Formula, Space group, System, Method, Remark, Result
rhombohedral Bi2Se3, R-3m, "interstitial Cr, with the pure elements as reservoirs", rev-vdW-DF2 with HSE06 band edges, a lower state may be missing; not checked against measurements, formation energy with Fermi level in mid gap 0.02 eV; most stable charge with Fermi level in mid gap 3 e
monoclinic ZrO2, P21/c, "Si on Zr's site next to Ta on Zr's site, charge 0, spin 1/2, about C1 symmetry, nucleus: Si with 3 O at 1.66 to 1.69 Å, part of the defect and with the most spin", HSE06, this charge is never the stable one; the isotropic part lacks core polarization, principal ²⁹Si hyperfine value (smallest in size) -1563 MHz; principal ²⁹Si hyperfine value (middle in size) -1564 MHz; principal ²⁹Si hyperfine value (largest in size) -1744 MHz
Al2SbAs, P-4m2, "interstitial Cr, an ordered alloy", HSE06, "a lower state may be missing; spin-orbit coupling matters here, and is left out; less sure for a partly filled d or f shell; a charge may not be stable; this method missed its lab check", transition level above valence band (+2/+1) 0.20 eV; transition level below conduction band (+2/+1) 1.14 eV
reaction Rh(cod)(Cp)* + O* → Rh(cyclo[CCH2CH2CHCHCH2CH2CH])(Cp)* + OH* on Rh(211) precovered with 7.9 O per nm², -, "1.78 nm² cell, cod: 1,5-cyclooctadiene", rev-vdW-DF2, "this method missed its lab check on clean surfaces' barriers; the surface itself rearranges; the layer rearranges into a higher form than its reference, and a lower one may exist; an adsorbate's ring lies on the surface, and has nearly left its metal; the barrier may be too high, as the path starts above the reactants' lowest state", activation barrier from the separately adsorbed reactants 1.49 eV